Calculated properties

transition-state theory on optB88-vdW//r2SCAN+rVV10 gives the reaction [C5H12O2Si]H* + RuO4 → [C5H12O2Si]ORuO2(OH)* at a full inhibitor layer of trimethoxy(propyl)silane (bound by Si(nPr)(OMe)3 + H* → SiC5H13O2* + CH4O; 2.8 per nm²), less one molecule per cell, on non-crystalline SiO$_2$ with 4.1 surface OH groups per square nanometer (1.45 nm² cell, gas at 10 Pa) (remark: not checked against measurements; one patch of a glass that a learned potential made; the slab has a lower form; with estimated vibrations) an Arrhenius E$_a$ of the reaction from the adsorbed state at 250 °C of 0.86 eV, a log10 of the surface reaction rate constant relative to the adsorbed state, k in s⁻¹, T = 250 °C of 3.0, a log k$_b$ (base 10, backward reaction, s⁻¹) at 250 °C of -3.6 and a log10 of the reaction probability at 250 °C of -6.1.